compound; symmetry; functional; result
WMoSe3S; P-6m2; r2SCAN+rVV10; "maximum phonon wavenumber 423 cm-1; arithmetic mean of the phonon frequencies 220 cm-1; Debye temperature from the first moment of the phonon density of states 422 K; largest phonon DOS gap 0 cm-1; zero-point vibrational energy 40.9 meV/atom; isochoric specific heat capacity (298 K) 0.245 J/(g K)"
Cu3CaO4; Cmmm, #65; r²SCAN; "maximum phonon wavenumber 645 cm-1; highest LO phonon frequency at Γ 645 cm-1; arithmetic mean of the phonon frequencies 301 cm-1; Debye temperature from the first moment of the phonon density of states 578 K; largest phonon DOS gap 0 cm-1; zero-point vibrational energy 56.1 meV/atom"
AgV2O6; P-1; r²SCAN; "maximum phonon wavenumber 889 cm-1; arithmetic mean of the phonon frequencies 382 cm-1; Debye temperature from the first moment of the phonon density of states 733 K; largest phonon DOS gap 9 cm-1; zero-point vibrational energy 71.0 meV/atom; isochoric specific heat capacity (298 K) 0.545 J/(g K)"
GeRuS; Pmn2_1, #31; r²SCAN; "maximum phonon wavenumber 413 cm-1; arithmetic mean of the phonon frequencies 243 cm-1; Debye temperature from the first moment of the phonon density of states 467 K; largest phonon DOS gap 11 cm-1; zero-point vibrational energy 45.3 meV/atom; isochoric specific heat capacity (298 K) 0.321 J/(g K)"